First-principles data

crystal & system & theory & remark & lg of the lowest-barrier migration-hop rate of the surplus oxide ion in s⁻¹, charge -2, at 100 °C & lg of the lowest-barrier migration-hop rate of the surplus oxide ion in s⁻¹, charge -2, at 250 °C & lg of the lowest-barrier migration-hop rate of the surplus oxide ion in s⁻¹, charge -2, at 400 °C \\
\hline
interstitial O in amorphous InGaZnO4 & mean over sites & HSE06 (relaxed in HSE06) + transition-state theory with r2SCAN prefactors & a learned potential made the glass; not checked against measurements; it may sooner change its charge at some sites; a lower hop is often missed & 0.6 & 4.2 & 6.2 \\